Simulation summary

[DFT (r2SCAN)] V at the Ru(0001)/TiN(111) coincidence interface with Ti-terminated TiN, most open Ru site, solute density 1/1.01 nm⁻², coincidence cell 16:13, twist 13.9°, ε(TiN) = 0.3%, 0.3% (remark: not checked against measurements; an idealized interface, with no sites tried inside the TiN): segregation energy from a substitutional site in bulk Ru (negative if bound) = 0.29 eV
[DFT (r2SCAN)] V at the (11-22)[1-100] symmetric tilt grain boundary in hcp Ru, substituting for Ru 2.3 Å from the boundary plane, one solute atom per 0.95 nm² (remark: this method missed its lab check): segregation energy from a substitutional site in bulk Ru (negative if bound) = -0.07 eV